Computed values

According to PBEsol, CaNiSi$_2$ (P6$_3$/mmc) has a bulk modulus K of 89 GPa.
According to LDA, the (110) surface of TiCu2Ga (Fm-3m) (4.2 Å film) has a work function φ of 4.64 eV.
According to MACE-MPA-0 (machine-learned potential), a neutral vacancy on the Ni sublattice ($\mathrm{V_{Ni}}$) in Fe$_3$PtNi$_4$ (I4/mmm) (32-atom host supercell, chemical potentials taken from the elemental phases) has a ΔE$_f$ of 1.70 eV.
At the r2SCAN+D3(BJ) level, a Sb substitutional on Se ($\mathrm{Sb_{Se}}$) (site 9 of 9) in Ta$_4$MoSSe$_9$ (Cm) (1 in every 27 substituted) shows a DOS within ~0.4 eV of E$_F$ of 0.628 states/eV per atom.